Task: estimate the r²SCAN ΔSCF on r²SCAN+rVV10 geometries result for an O atom (in C4O4W; bonded to C, and to 3 Mo of the surface) of the adsorbed product of the step W(CO)5* → W(CO)4* + CO* (earlier: W(CO)6 dissociates at its bond to CO) on bare Mo(110) surface (θ = 0.89 nm⁻²) (remark: its lab check passed, but had no case like this; the product may have lower forms).
Answer: core-level O 1s binding energy (from the Fermi level, calibrated to one measured line) 531.84 eV

Q: What does HSE06 ΔSCF on r²SCAN+rVV10 geometries give for an N atom (bonded to 3 H, and to Si of the surface) of intact adsorbed NH3 on bare (100)-oriented silicon surface with asymmetric dimers in a primitive (2×2) pattern (θ = 0.85 nm⁻²)?
A: The core-level N 1s binding energy (from the vacuum level of the adsorbate-free surface, calibrated to one measured line) is 406.89 eV.

Q: What does rev-vdW-DF2 give for the Ru(CH2) adsorbate on Ru(0001)?
A: The net Bader charge on the adsorbate is -0.18 e, the work function change on adsorption (one adsorbate per 1.02 nm²) is -0.50 eV and the highest harmonic wavenumber of the adsorbate is 2971 cm-1.

Task: estimate the r²SCAN+rVV10 result for the reaction O-SiMe3* + BCl3 → O-BCl2* + SiMe3Cl (inhibitor's displacement; following O-H* + SiMe3(NMe2) → O-SiMe3* + HNMe2; the grafted Si is bonded to one O of the surface) on SiO2(101) surface (α-cristobalite) bearing 4.9 OH/nm² as single silanols (1.63 nm² simulation cell) (remark: not checked against measurements).
Answer: activation barrier (from the adsorbed state) 1.79 eV, transition-state energy (relative to the separated reactants) 1.12 eV, reverse barrier (from the adsorbed products) 1.99 eV and overall barrier (largest rise from any state to a later one, desorption included) 1.79 eV